Within SCAN, the (11-20) surface of Mg4TeSe3 (R3m) (10.8 Å film) (remark: doubtful: it includes the strain energy of another functional's geometry) is found to have a surface energy of 0.5 J m-2.
The (110) surface of Si2CGe (I-42d) (7.0 Å film) was studied in DFT (PBEsol), where its surface energy equals 1.6 J m-2.
A (11-20) slab of CdS$_2$Zn (R3m) (t$_{film}$ = 8.0 Å) was studied in PBE+D3(BJ), where its surface energy equals 0.6 J m-2.
Within DFT (PBE), the (100) surface of Li2AgAlN2 (Pmn21) (9.7 Å film) (remark: doubtful: the cells may differ in a second way, such as a distortion that only some of them made, so their differences needn't come from the stated change) is found to have a surface energy of 0.2 J m-2.
Experiment gives TiO2 (brookite, Pbca) a mean surface energy of 1 J/m² (calorimetry). Within rigid-ion Morse (force field), the (010) surface of brookite TiO2 (Pbca) (4.6 Å film) is found to have a surface energy of 1.7 J m-2.
Within DFT (PBE), a (001) slab of N$_5$Sc$_4$Y (I4/m) (t$_{film}$ = 6.9 Å) is found to have a surface energy of 1.1 J m-2.
Within PET-OMat-S (machine-learned potential), a (11-20) slab of I$_2$KNa (R-3m) (t$_{film}$ = 9.4 Å) is found to have a surface energy of 0.1 J m-2.
Within PW91, a (110) slab of O$_2$Ru (I4$_1$/amd) (t$_{film}$ = 6.7 Å) (remark: doubtful: it includes the strain energy of another functional's geometry) is found to have a surface energy of 1.5 J m-2.
A (311) slab of fluorite-type CoSi$_2$ (t$_{film}$ = 6.4 Å) was studied in DFT (PBEsol), where its surface energy equals 2.3 J m-2.
Within PW91, a (010) slab of Ge$_2$SeSnTe$_2$ (Cm) (t$_{film}$ = 8.5 Å) (remark: doubtful: it includes the strain energy of another functional's geometry) is found to have a surface energy of 0.2 J m-2.
Within PET-MAD-S 1.6 (machine-learned potential), the (100) surface of AlBP2 (C2/m) (5.9 Å film) is found to have a surface energy of 0.7 J m-2.
The (11-20) surface of GaAl2As3 (P3m1) (8.0 Å film) was studied in PET-OMat-S (machine-learned potential), where its surface energy equals 0.7 J m-2.
In the lab, O2Si (amorphous) shows a mean surface energy of 0.27 J/m² (surface enthalpy). A (100) slab of O$_2$Si (Pna2$_1$) (t$_{film}$ = 12.7 Å) was studied in DFT (PBEsol), where its surface energy equals 2.0 J m-2.
Within DFT (PBE), a (010) slab of GePd$_2$Si (Pmc2$_1$) (t$_{film}$ = 6.3 Å) is found to have a surface energy of 1.4 J m-2.
Within DFT (PBE), a (11-20) slab of HfMg (P-6m2) (t$_{film}$ = 6.1 Å) is found to have a surface energy of 1.3 J m-2.
A (111) slab of L12 Cu$_3$Pt (t$_{film}$ = 4.3 Å) was studied in DFT-LDA (remark: doubtful: it includes the strain energy of another functional's geometry), where its surface energy equals 2.2 J m-2.